cleavage reaction N2H4(a) → 2 NH2(a) on the NH-covered Ru(10-15) facet (8.9 NH per square nanometre), lateral cell area: 1.35 nm² | harmonic transition-state theory on optB88-vdW//rev-vdW-DF2 (remark: the same calculation in rev-vdW-DF2 missed its lab check on clean surfaces' barriers; the layer rearranges into a higher form than its reference, and a lower one may exist; any barrier to entering the layer is left out) | log10 of the reactive sticking coefficient at 300 °C, neglecting site blocking by the layer -0.4